Task: estimate the PET-OMAD-S+D3(BJ) (machine-learned potential) result for trigonal Bi4Sb2S3 (space group P-3m1, trigonal).
Answer: lowest q = 0 optical phonon frequency ν_opt (minus sign if imaginary) 27.65 1/cm

Task: estimate the DFT-PBEsol result for ZnZr3Ti2 (space group P4/mmm) (on the lattice of MgZr3Ti2).
Answer: c-axis resistivity–mean free path product 23.86 10⁻¹⁶ Ω m²

Task: estimate the r2SCAN+SOC result for orthorhombic TaV2C2 (space group Immm, orthorhombic).
Answer: formation energy per atom -0.67 eV/atom

Task: estimate the AM05 result for rhombohedral Pb4HgS3Se2 (space group R3m, rhombohedral) (remark: doubtful).
Answer: average electron effective mass 0.16 m₀

Q: What does PET-OMAD-S (machine-learned potential) give for tetragonal ZrAuZn2 (space group P4/mmm, tetragonal)?
A: The second-order elastic constant C44 is 68.12 GPa, the Poisson's ratio (Voigt–Reuss–Hill average) is 0.319, the longitudinal sound speed in the polycrystalline material is 4.091 km s⁻¹, the transverse elastic wave velocity in the polycrystal is 2.111 km s⁻¹ and the Debye temperature (elastic) is 274.6 K.

Q: What does DFT-r2SCAN give for orthorhombic RbHS (rubidium hydrosulfide) (space group Cmcm, orthorhombic) (+2% biaxial strain in the (001) plane)?
A: The cell volume per atom is 26.7 Å^3/atom.

Q: What does optB88-vdW give for triclinic Al2Sn2Si2O11 (space group P-1, triclinic)?
A: The average electron effective mass is 0.60 m₀.

Q: What does GW (G0W0@HSE06) give for orthorhombic In2BiSbS6 (space group Pmn2_1, orthorhombic) (+0.75% biaxial strain in the (100) plane)?
A: The calculated band-gap energy is 2.58 eV.